First-principles data

Within HSE06, a regular O atom (as a self-trapping site) near the interface of amorphous Al2O3 on amorphous InGa3Zn2O8 (at a depth of 1.9 Å in amorphous Al2O3 from interface 2, 2-fold coordinated by Al) (remark: one site in one model; this method missed its lab check) is found to have a U_eff (q = +1) of 0.10 eV.

interstitial H near the Al2SiO5/GaN(0001) interface (in GaN, 1.8 Å from the Ga-face GaN(0001)/Al2SiO5 interface (no. 1), bonded to 1 N for q = +1 and 1 Ga for q = -1) was studied in TASK (remark: one site in one model; the H stays a proton, with its electrons on the stack's own atoms; its depth differs with its charge; the same calculation in HSE06 missed its lab check), where its U_eff (q = 0) equals -1.32 eV.

Within TASK, interstitial H near the interface of Al2O3 on cation-terminated In0.5Ga0.5As(001) (4.4 Å into the amorphous Al2O3 from interface 1, the upper cation-terminated (001) face of In0.5Ga0.5As against Al2O3, bonded to 1 O at charge +1, bonded to 1 Al at charge -1) (remark: one site in one model; not converged with the cell's size; its depth differs with its charge; the same calculation in HSE06 missed its lab check) is found to have a U_eff (q = 0) of -4.40 eV.

O interstitial near the interface of SiO2 and Si0.75Ge0.25(001) strained to Si (depth 1.8 Å in Si0.75Ge0.25 (interface 1), 2-fold Si coordination for q = 0, 2-fold for q = -2) was studied in HSE06 (remark: one site in one model; its rebonding leaves an atom further out short of a bond; the defect moves or rebonds away from this site; its depth differs with its charge; this method missed its lab check), where its U_eff (q = -1) equals -2.71 eV.